HSE06 on r²SCAN geometries predicts that an In atom (bonded to 6 O at 2.17 to 2.23 Å) in amorphous In-Zn oxide (In:Zn = 5:1) (defect-free, quenched sample 3) (remark: such values missed their lab check, which had only other elements; a learned potential made the glass) has a nuclear quadrupole interaction constant C_Q(¹¹⁵In) of 92 MHz. rev-vdW-DF2 gives an ordered monolayer of the phosphonic acid C8H19O3P (R-PO(OH)2 → RPO3H* + H*, R = octyl, H* on a surface anion) on bare MgO(100) surface (3.79 molecules per square nanometre, with 1 in the computational cell) a count of tail torsion angles in the gauche state of 0 per cell, an average number of bonds between adsorbate and surface, N$_b$ of 2 per molecule and an average O(molecule)–Mg(surface) bond distance of 2.05 Å. G₀W₀@r²SCAN + r²SCAN relaxation energies gives a Ni atom occupying an Al lattice site (Ni$_{\mathrm{Al}}$) in InAl$_3$P$_4$ (#215) (alloy with an ordered atomic arrangement) (remark: less sure for a partly filled d or f shell; a charge may not be stable; the host's gap may be too narrow; a doubtful quasiparticle; not converged with the cell's size; not checked against measurements) an ε(2+/+) − E$_v$ of 0.20 eV. HISS gives a Si dangling bond (backed by three O) with added H near the interface of SiO2 on Si(001) under 1.5% biaxial tension (a-SiO$_2$ side of interface 2, d = 3.6 Å) (remark: one site in one model; shallow levels aren't counted; a lower structure may be missing) a most stable charge state over the full Si bandgap of 0.00 e. PBEsol ΔSCF on r²SCAN+rVV10 geometries predicts that a surface O atom (bonded to 3 Al; 1.3 Å below the adsorbate-free surface's top heavy atom) beside intact adsorbed MeOH on pristine am-Al$_2$O$_3$ surface (at a coverage of 0.90/nm²) (remark: one small patch, and a learned potential made the glass; at best metastable, as a reacted form is lower) has an E$_B$(O 1s) (adsorbate-free surface E$_{vac}$ = 0, calibrated to one experimental line) of 537.44 eV and a ΔE$_B$(O 1s) relative to the substrate line of 0.56 eV. DD-PBE0 gives interstitial oxygen in amorphous indium gallium oxide (In:Ga = 1:5) (at a site where it rests at charge 0 as a peroxide ion, with O bonded to Ga at 1.86 Å, Ga at 2.35 Å, and O bonded to Ga at 2.04 Å, Ga at 2.19 Å, In at 2.32 Å) (remark: a learned potential made the glass; not checked against measurements, and a related check on crystals missed; a single hole may be bound too weakly; one site in one model; includes a lasting rearrangement of the glass) an effective correlation energy U of -0.89 eV. ωB97M-V//ωB97X-D3(BJ) gives the product complex of the gas-phase ligand exchange Ta((CH3)3CN)(N(CH3)2)3 + BCl3 → Ta((CH3)3CN)(N(CH3)2)2Cl + BCl2N(CH3)2 (singlet) (remark: not checked against measurements) a H(298 K) − ΣH(free reactants, 298 K) of -276.5 kJ mol⁻¹. HSE06 (relaxed in HSE06) predicts that a V_O filled by one H in amorphous In-Y-O, In:Y = 5:1 (averaged across sites) (remark: a learned potential made the glass; not checked against measurements; in r2SCAN it would probably ionise first at some sites) has a lowest single-hop barrier from metal-bound H to hydroxyl, charge state +1 of 1.15 eV and a lowest barrier for a single H hop between metal atoms, charge state +1 of 1.33 eV.